Simulation summary

[r2SCAN meta-GGA] Be2SiCN4 (space group #121): bulk modulus B0 = 286 GPa
[perturbation theory (r2SCAN)] Li2Ti2NiPdIn2 (space group P-4m2), temperature: 600, bands: hse06, carriers: holes, doping: 19: ion-clamped dielectric constant passed to AMSET = 24.6
[r2SCAN meta-GGA] kagome Fe3Sn2: shear elastic modulus = 43 GPa, tensile modulus = 110 GPa
[HSE06 hybrid DFT] β-Sr2SiO4 (space group P21/c): calculated Eg (direct) = 6.37 eV
[r2SCAN meta-GGA] Mn2Ni8Ga4AlSi (11-20) (space group #166): specific surface energy = 1.48 J/m^2
[r2SCAN+rVV10] Ba2SnSbO6 (space group I4/mmm): calculated density = 6.97 g cm⁻³, signed distance to the hull of all other phases (positive above) = 23 meV/atom, cohesion energy = 5.20 eV per atom
[HSE06+D3] GaTeBr (space group Pnnm): volume = 29.7 Å3/atom
[Monte Carlo on r2SCAN's valleys] inverse spinel Mg2SnO4 (space group #74), bands: r2scan, direction: fastest, kelvin: 300, field: 100, length: 50: maximum electron drift velocity = 2.43 10⁷ cm/s, electric field to reach 90% of the maximum electron drift velocity = 450 kV/cm, electron peak-velocity field = 620 kV/cm, relative decrease in electron velocity between the peak-velocity field and twice that field = 26 %, electron drift velocity vd at E = 100 kV/cm = 1.19 10⁷ cm/s, electron ⟨E⟩ at 100 kV/cm = 0.055 eV